Calculated properties

monoclinic hafnium dioxide in P2$_1$/c, In on the Hf site complexed with S on the O site (In$_{\mathrm{Hf}}$–S$_{\mathrm{O}}$), charge 0, spin 1/2, on the O site with 3 Hf at a mean 2.08 Å, about C1 symmetry, nucleus: O with 4 Hf at 2.15 to 2.24 Å, 2.85 Å from the atom with the most spin
functional: HSE06
remark: this charge is never the stable one
¹⁷O isotropic hyperfine coupling constant: -12.4 MHz
¹⁷O dipolar hyperfine coupling T (A∥ = a$_{iso}$ + 2T): -5.84 MHz
¹⁷O quadrupole coupling constant: -0.61 MHz
quadrupolar asymmetry parameter η$_Q$: 0.40
integrated spin magnetization in the atom's Voronoi volume: 0.038 electrons
l = 0 projected spin population in the atom's PAW sphere: 0.002 electrons